Crystal & Space group & Case & Theory & Remark & Result \\
\hline
Ba$_2$Pd$_5$Ge$_4$ & Cmce, orthorhombic & r²SCAN geometry, c < a < b setting & r²SCAN & - & average carrier speed at the Fermi level 4.26 ×10⁵ m/s \\
amorphous phase of In-Ga-Zn-O with 5:1:3 cation stoichiometry & - & 40 In atoms, pristine structure from quench run 3 & r²SCAN & such values missed their lab check, which had only other elements; a learned potential made the glass & mean absolute C_Q(¹¹⁵In) (all sites) 199 MHz; site-averaged magnitude of the ¹¹⁵In NMR quadrupolar coupling C_Q (21 sites with 5 O in the first coordination shell) 201 MHz; site-averaged magnitude of the ¹¹⁵In NMR quadrupolar coupling C_Q (18 sites with 6 O in the first coordination shell) 192 MHz \\
three-Ga-backed N dangling-bond trap near Si$_3$N$_4$ on polar-face GaN & - & 1.1 Å deep in GaN, interface 2, N-face (000$\bar{1}$) GaN/Si$_3$N$_4$ & HISS & one site in one model; shallow levels aren't counted & energetically favoured charge state with E$_F$ at the top of the GaN valence band 0.00 e; q (E$_F$ at GaN CBM) -1 e \\
polar Pca2₁ phase of HfO$_2$ doped with N on 3.12% of anion sites and compensated by vacancies on 1.56% of O sites & - & (111) layer strained -2% along both in-plane axes, Hf$_{32}$O$_{61}$N$_2$ cell, single ferroelectric domain, long axis labeled 1, polarized along axis 3 relative to the fluorite structure & GGA-PBEsol & not checked against measurements & effective piezoelectric coefficient d$_{33}$,f of a clamped film along the film normal -2.21 pm/V \\
Zr(OH)$_3$-NHZr(OH)$_3$ + H$_3$PO$_4$ reaction in water (Zr–N cleavage, cluster model of an oxidized Zr nitride surface) & - & with 3 extra explicit water molecules and 1 M etchant, route where the new group first attaches to the metal & LC-ωPBE-D3(BJ)/SMD//B3LYP-D4 & this method missed its lab check; the change with temperature is unreliable; rough, as its top isn't a saddle; the metal has fewer neighbors than in many solids, so may react far more easily than its film; the metal may hold too few waters; ωB97M-V's barriers on metals are below measured ones; forms with a further bridge, which can be much lower, were left out & log10 of the Eyring rate constant per bond (s⁻¹) at 80 °C and 1 M etchant 3.2; log10 of the Eyring rate constant per bond (s⁻¹) at 160 °C and 1 M etchant 5.0 \\
surface reaction CH$_3$NH$_2$_ads → CH$_3$_ads + NH$_2$_ads on NbSi$_2$(10$\bar{1}$2), Si termination & - & - & harmonic transition-state theory on optB88-vdW//rev-vdW-DF2 & the same calculation in rev-vdW-DF2 missed its lab check on barriers; the surface itself rearranges & log10 of the forward rate coefficient in s⁻¹ at 200 °C -1.6; log10 of the forward rate coefficient in s⁻¹ at 300 °C 1.2; log10 of the forward rate coefficient in s⁻¹ at 400 °C 3.2 \\
anatase polymorph of TiO$_2$ with 2 In and 1 Mo incorporated substitutionally at Ti sites for every 8 formula units & - & most favorable arrangement found, no external stress & GGA-PBEsol & the same calculation in r2SCAN+rVV10 missed its lab check; these methods wrongly put other TiO2 phases below rutile & energy relative to rutile 10.0 meV per formula unit \\
breakup of surface-bound P2 into 2 adsorbed P on Al$_3$Ti(110) terminated by Al & - & - & harmonic transition-state theory on optB88-vdW//rev-vdW-DF2 & the same calculation in rev-vdW-DF2 missed its lab check on barriers & log10 of the forward rate coefficient in s⁻¹ at 200 °C 9.0; log10 of the forward rate coefficient in s⁻¹ at 300 °C 9.7; log10 of the forward rate coefficient in s⁻¹ at 400 °C 10.2; log10(k$_{rev}$/s⁻¹) at 300 °C, per site at unit coverages 10.2 \\
reaction of H$_2$O$_2$ with Hf(OH)$_2$F–OHf(OH)$_3$ (model compound for HfO$_2$) in water that cleaves the Hf–O linkage but not the reagent's O–O bond & - & with 3 extra explicit water molecules and 1 M etchant, route where the new group first attaches to the metal & ωB97M-V/SMD//B3LYP-D4 & this method missed its lab check; includes the metal's uptake of water; the metal may hold too few waters; forms with a further bridge, which can be much lower, were left out & electronic energy of the entrance-channel complex relative to the separated-reactant asymptote -137.2 kJ mol⁻¹; ΔE$_{elec}$(separated reactants → IM1, bond unbroken, new metal-bound group other than H2O) -151.9 kJ mol⁻¹; electronic energy change from the isolated reactants to transition state 2 (hydrogen transfer) -146.8 kJ mol⁻¹; ΔE$_{elec}$ (separated reactants → Int2, bond intact, new metal-bound group other than H2O) -188.9 kJ mol⁻¹; electronic energy of TS3 (2 H transfers) relative to the separated reactants -118.5 kJ mol⁻¹; electronic energy of the third intermediate relative to the separated reactants (with the bond whole and a new group other than water on the metal) -134.0 kJ/mol \\
Ta at the (10$\bar{1}$1)[1$\bar{2}$10] symmetric tilt grain boundary in hcp Ru & - & taking the place of ruthenium atoms, 2.53 solute atoms per square nanometre & LAK + Landauer transport & the same calculation in r2SCAN missed its lab check on pure metals' clean boundaries; may not be converged & additional specific resistance due to the solute 0.13 fΩ m²; ASR (area-specific resistance) 0.418 fΩ m²; mean electron reflectivity 40.5 %; area-normalized Landauer conductance 0.9697 ×10¹⁵ S/m² \\
magnesium oxide (MgO) & Fm$\bar{3}$m, cubic & under [111] uniaxial tensile stress & GGA-PBEsol & - & true stress σ at a tensile strain of 15% 44.5 GPa \\
tantalum hemicarbide (Ta$_2$C) & P$\bar{3}$m1, trigonal & substitutional Mo impurity at the Ta site, element-rich limits at μ$_i$ = μ$_i$(pure element) or where a vacancy formation energy reaches zero, other compounds neglected & PBEsol on r2SCAN geometries & not checked against measurements & Mo impurity formation energy in the Ta-rich limit, referenced to bulk Mo 0.74 eV; Mo impurity formation energy in the C-rich limit, referenced to bulk Mo -0.26 eV \\
gaseous Ru(CO)4(SMe2)⁺ & - & doublet, cation of: tetracarbonyl(dimethyl sulfide)ruthenium & ωB97X-D3(BJ) & - & Hirshfeld charge on Ru 0.26 e; min. signed Hirshfeld charge on one CO ligand 0.09 e; max. signed Hirshfeld charge on one CO ligand 0.11 e; Hirshfeld charge on the dimethyl sulfide ligand 0.39 e; Hirshfeld spin population on the Ru atom 0.65; lowest CO ligand spin population (Hirshfeld) 0.07 \\
aqueous cleavage of the Ge-H bond of GeH(GeH3)2-H (a cluster model of germanium) by water (helped by H3PO4) & - & 3 extra explicit H2O, [etchant] = 1 M, direct route, no adduct & ωB97M-V/C-PCM//B3LYP-D4 & this method missed its lab check & Gibbs energy of activation Δ‡G from separated reactants (germanium–oxygen bond formation, germanium–hydrogen bond cleavage and 3 hydrogen transfers, T = 25 °C) 174.5 kJ mol⁻¹; ΔG(separated reactants → product complex) at 25 °C 38.4 kJ mol⁻¹ \\
Ta & Im-3m & Al migration by the vacancy mechanism, on Ta's site, paired with a vacancy of Ta & r²SCAN & - & QTAIM charge of Al in the ground-state configuration -0.15 e; magnetic moment of the aluminum atom in the minimum-energy configuration 0.0 μB; ΔV$_{rel}$ (ground state) -10.1 Å³; d$_{min}$(Al-Ta) in the lowest-energy configuration 2.84 Å \\
clean amorphous InGaZnO$_4$ surface & - & C atom (in C2H3O2; bonded to 3 H and C) of reacted acetic acid (split into C2H3O2 (on In and Zn) and H (on O)), adsorbed at an areal density of 0.86/nm² & PBEsol ΔSCF on r2SCAN+rVV10 geometries & not checked against measurements; one small patch, and a learned potential made the glass; other products may be lower & C 1s CLS vs. the C site with 3 H and one C as bonded neighbors in gas-phase AcOH -0.52 eV \\
NH$_2$/NH-terminated amorphous Si$_3$N$_4$ (4.3 NH$_2$/nm², 4.3 NH/nm²) & - & reaction NH2* + Hhfac → hfac* + NH3 (Hhfac = hexafluoroacetylacetone (enol)), 10 Pa gas pressure, 1.16 nm² cell & transition-state theory on rev-vdW-DF2//r2SCAN+rVV10 & this method missed its lab check on sticking probabilities; a lower path may exist; its edge-sharing tetrahedra may be unusually reactive; one patch of a glass that a learned potential made; the slab has a lower form & Arrhenius activation energy of the surface reaction starting from the adsorbed state at 250 °C 0.77 eV; log10(k/s⁻¹) from the adsorbed state at 250 °C 5.4; log10 k$_r$ (reverse reaction, k$_r$ in s⁻¹) at 250 °C 4.8; log10 of the reactive sticking probability at 250 °C -6.8 \\
Li2AuGe & F-43m & - & RPBE + Boltzmann transport with electron-phonon scattering & the same calculation in r2SCAN missed its lab check & phonon-limited electrical resistivity at 295 K 16.0 μΩ·cm; EMFP at 295 K (ρλ product / phonon-limited resistivity) 7.22 nm \\
aluminum arsenide (AlAs) & - & substitutional Ge impurity at the Al site, lowest-energy configuration for each charge state & r²SCAN & not checked against measurements & isotropic elastic dipole in charge state +1 with the Fermi level at the VBM (positive for lattice expansion) 0.1 eV \\
SrBi$_3$ & Pm$\bar{3}$m, cubic & r²SCAN geometry & r2SCAN + Boltzmann transport with a constant mean free path & this method missed its lab check; without dispersion, so weakly bound layers or chains may lie too far apart; the bands' parts of the mean Hall coefficient nearly cancel, so unequal scattering could change even its sign & 1/(e·abs(mean R$_H$)) at 295 K 5.02 ×10²² cm⁻³; Hall-effect mobility at 295 K per nm of carrier mean free path 0.956 cm2/V·s \\
gaseous TeHEt & - & name: ethylhydridotellurium & binary-encounter-Bethe (BEB) theory on Hartree-Fock orbitals with an ωB97M-V threshold & not checked against measurements & total electron ionization cross section at 10 eV 0.623 Å²; total electron ionization cross section at 12 eV 1.46 Å²; total electron ionization cross section at 15 eV 2.95 Å²; total electron ionization cross section at 20 eV 5.54 Å²; total electron ionization cross section at 30 eV 8.88 Å²; total electron ionization cross section at 50 eV 11.1 Å² \\
LiBi & P4/mmm, tetragonal & - & PBEsol + Boltzmann transport with electron-phonon scattering & the same calculation in r2SCAN missed its lab check on Hall coefficients for a constant mean free path; so anisotropic that a polycrystal's value can lie far from the mean & ordinary R$_H$ at 295 K (H ∥ a, low-field limit, negative if electron-like) 1.50 ×10⁻¹⁰ m³/C; normal Hall coefficient at 295 K in a weak magnetic field parallel to c (negative for n-type conduction) 0.309 ×10⁻¹⁰ m³/C; low-field ordinary Hall constant at 295 K, averaged over field directions (positive if hole-like) 1.10 ×10⁻¹⁰ m³/C; Hall mobility μ$_H$ limited by electron-phonon scattering (T = 295 K, from orientationally averaged quantities) 12 cm2/V·s \\
Er-substituted Pbca Hf$_{0.5}$Zr$_{0.5}$O$_2$ (antipolar orthorhombic), Er/(all cations) = 18.8%, compensating O vacancy site fraction = 4.69% & - & fully relaxed Hf$_{13}$Zr$_{13}$Er$_6$O$_{61}$ supercell, one special quasi-random structure & r2SCAN+rVV10 & the antipolar phase is strongly distorted; a more distorted form of the stress-free antipolar phase is lower & CN_eff(Er) 6.6; mean interatomic distance from Er to its bonded neighbors 2.281 Å; CN_eff(Hf) 6.5; mean interatomic distance from Hf to its bonded neighbors 2.128 Å; CN_eff(Zr) 6.7; mean interatomic distance from Zr to its bonded neighbors 2.141 Å \\
polar Pca2₁ phase of HfO$_2$ with 6.25 cat.% La and 6.25 cat.% Nb & - & (001) film, 0% biaxial strain, Hf$_{28}$La$_2$Nb$_2$O$_{64}$ SQS cell, single domain, axis 1 = long axis, axis 3 ∥ P (fluorite reference) & DFT-LDA & not checked against measurements & elastic constant C$_{44}$ 90 GPa; elastic constant C$_{55}$ 91 GPa; elastic constant C$_{66}$ 131 GPa \\